First-principles data

Task: estimate the r2SCAN result for La3AuSi3 (space group Imm2, #44).
Answer: bulk modulus B 76 GPa

Q: What does r2SCAN+rVV10 give for C18H18N4NiO6 (space group P-1, #2)?
A: The electron effective mass for density of states calculations is 6.1 m₀, the conduction band effective density of states Nc at 300 K is 3.8e+20 cm^-3, the spacing of the two lowest conduction bands in the spin channel of the CBM is 0.91 eV, the separation between the spin-up and spin-down conduction band minima is 0.01 eV, the mh* is 4.1 m₀ and the m*_DOS,h is 4.9 m₀.

Q: What does r2SCAN give for FeAgGa (space group P4/nmm, #129)?
A: The avg. Bader charge (Fe) is 0.05 e, the avg. Bader charge (Ag) is -0.12 e and the avg. Bader charge (Ga) is 0.07 e.

Q: What does HSE06 give for K3Sr2PaO6 (space group C2/m, #12)?
A: The theoretical Eg^dir is 5.42 eV, the theoretical energy gap including spin-orbit interaction is 5.11 eV and the theoretical direct gap Eg,dir with spin-orbit coupling included is 5.19 eV.

Task: estimate the r2SCAN result for Zr5Au3 (space group P63/mcm, #193).
Answer: nearest-neighbour Zr–Zr distance 2.67 Å and distance between the nearest zirconium and gold atoms 2.92 Å

Q: What does r2SCAN+rVV10 give for diphosphorus triselenide (space group P21/c, #14)?
A: The m*_DOS,h is 3.4 m₀, the valence band effective density of states Nv at 300 K is 1.6e+20 cm^-3 and the energy offset between the first and second valence bands is 0.00 eV.

Task: estimate the r2SCAN result for ordered Ba0.5Sr0.5Cu2 (space group Immm, #71).
Answer: hyperbolic spectral bandwidth Δ(ħω) 0.00 eV and average interband ε₂ between 800 and 2500 nm 26

Q: What does r2SCAN give for La3Ni2Cu4 (space group C2/m, #12)?
A: The unscreened free-carrier plasma energy ħω_p is 4.10 eV, the lowest unscreened intraband plasma energy over electric-field directions is 3.59 eV, the lowest plasmon energy is 11.36 eV, the plasmonic quality factor −ε1/ε2 at 633 nm is 0.24, the solar-weighted absorptance of an optically thick sample is 39 % and the visible transmittance T_vis at a film thickness of 10 nm is 26 %.